DFT results

When the lithium bismuth oxide LiBiO3 [No. 167] is calculated with SevenNet-l3i5 (machine-learned potential) (remark: without LO-TO splitting), the ω_max(Γ) is 603 cm⁻¹.

We ran PBEsol on Ga4Al2As5Sb [No. 6] (remark: without LO-TO splitting) and found that its ω_max(Γ) is 367 cm⁻¹.

When antiperovskite Ca3PbO is calculated with PBE (remark: without LO-TO splitting), the ω_max(Γ) is 268 cm⁻¹.

When ordered Cd0.75Hg0.25S0.25Te0.75 [No. 6] is calculated with PBEsol (remark: without LO-TO splitting), the ω_max(Γ) is 262 cm⁻¹.